{"formula": "LaZrNbO6", "sg": "P-31c", "xc": "HSE06", "ΔEf [eV per atom]": -3.32}
{"formula": "As4 Fe2 Mn1 Mo1", "sg": "Pm, No. 6", "xc": "r2SCAN", "ΔEf [eV per atom]": -0.20}
{"formula": "As6 Fe1 Pt1", "sg": "C2/m, No. 12", "xc": "r2SCAN", "ΔEf [eV per atom]": -0.32}
{"formula": "WMo3Se3Te5", "sg": "P3m1", "xc": "LDA", "remark": "doubtful: it includes the strain energy of another functional's geometry", "ΔEf [eV per atom]": -0.34}
{"formula": "Al1 Au3 Pb4 Sr2", "sg": "P-4m2, No. 115", "xc": "LDA", "remark": "doubtful: it includes the strain energy of another functional's geometry", "ΔEf [eV per atom]": -0.38}
{"formula": "chalcopyrite LiInTe2", "xc": "PET-OMAD-S+D3(BJ) (machine-learned potential)", "ΔEf [eV per atom]": -0.52}
{"formula": "Al3 As5 Ga4 Sb2", "sg": "R3m, No. 160", "xc": "PET-OMAD-S (machine-learned potential)", "ΔEf [eV per atom]": -0.26}
{"formula": "MgCd2SeTe2", "sg": "Immm", "xc": "WC", "remark": "doubtful: it includes the strain energy of another functional's geometry", "ΔEf [eV per atom]": -0.53}
{"formula": "As6 C6 Fe1 Pb2", "sg": "P-31m, No. 162", "xc": "r2SCAN", "remark": "doubtful: it includes the strain energy of another functional's geometry", "ΔEf [eV per atom]": 1.18}
{"formula": "Ni1 Sb2 Se6", "sg": "C2/m, No. 12", "xc": "rVV10", "ΔEf [eV per atom]": -0.08}
{"formula": "Cd7 Ru3", "sg": "Im-3m, No. 229", "xc": "SevenNet-0 (machine-learned potential)", "ΔEf [eV per atom]": 0.24}
{"formula": "Br3 Rb1 Ti1", "sg": "P6_3/mmc, No. 194", "xc": "rev-vdW-DF2", "remark": "doubtful: it includes the strain energy of another functional's geometry", "ΔEf [eV per atom]": -1.62}
{"formula": "Cu1 Ni1 Pd1 Sn1", "sg": "Pmmm, No. 47", "xc": "HSE06", "ΔEf [eV per atom]": -0.32}
{"formula": "ordered Sr0.5Ca0.5AuPb", "sg": "P-3m1, No. 164", "xc": "PBEsol", "ΔEf [eV per atom]": -0.61}
{"formula": "Al2 As1 B2 P3", "sg": "P3m1, No. 156", "xc": "r2SCAN+SOC", "ΔEf [eV per atom]": -0.23}
{"formula": "Nb2AuAl3", "sg": "R-3m", "xc": "N12", "ΔEf [eV per atom]": -0.44}
{"formula": "Fe1 Ir3 Mn4", "sg": "I4/mmm, No. 139", "xc": "MACE-MPA-0 (machine-learned potential)", "ΔEf [eV per atom]": -0.13}
{"formula": "ordered C3Ge1.5Si2.5", "sg": "R3m, No. 160", "xc": "r2SCAN", "ΔEf [eV per atom]": 0.45}
{"formula": "Ag6 Cd1 Ga1", "sg": "P4/mmm, No. 123", "xc": "HSE06", "ΔEf [eV per atom]": -0.04}
{"formula": "HfSiC2", "sg": "Pmc21", "xc": "PET-MAD-S 1.6 (machine-learned potential)", "ΔEf [eV per atom]": -0.30}
{"formula": "Al4 Cu1 Rh1", "sg": "C2/m, No. 12", "xc": "PET-OMat-S (machine-learned potential)", "ΔEf [eV per atom]": -0.42}
{"formula": "Cd2 O4 Pb1", "sg": "Pbam, No. 55", "xc": "r2SCAN+rVV10", "remark": "doubtful: it includes the strain energy of another functional's geometry", "ΔEf [eV per atom]": -1.28}
{"formula": "HfZrN2", "sg": "C2/m", "xc": "LDA", "ΔEf [eV per atom]": -2.43}
{"formula": "B2 Rh3 Yb1", "sg": "P6/mmm, No. 191", "xc": "MS2", "remark": "doubtful: it includes the strain energy of another functional's geometry", "ΔEf [eV per atom]": -0.69}
{"formula": "Cr1 Ru8", "sg": "I4/mmm, No. 139", "xc": "PBEsol", "ΔEf [eV per atom]": 0.12}
{"formula": "Ag2 Al1 Sc4 Zn1", "sg": "R-3m, No. 166", "xc": "RPA@r2SCAN", "ΔEf [eV per atom]": -0.33}
{"formula": "K3 O4 Rh1", "sg": "I4/mmm, No. 139", "xc": "MACE-MPA-0 (machine-learned potential)", "ΔEf [eV per atom]": -1.24}
{"formula": "Fe3 Ni4 Pt1", "sg": "C2/m, No. 12", "xc": "PET-OMat-S (machine-learned potential)", "ΔEf [eV per atom]": -0.10}
{"formula": "PtMnO2", "sg": "R-3m", "xc": "r2SCAN", "ΔEf [eV per atom]": -1.41}
{"formula": "Al1 Au2 Cu1 Te4", "sg": "P1, No. 1", "xc": "r2SCAN", "ΔEf [eV per atom]": -0.20}
{"formula": "MoZrW2C4", "sg": "P2/m", "xc": "PBEsol", "ΔEf [eV per atom]": -0.17}
{"formula": "In2 Rh2 Sn1", "sg": "P-3m1, No. 164", "xc": "RPA@r2SCAN", "ΔEf [eV per atom]": -0.47}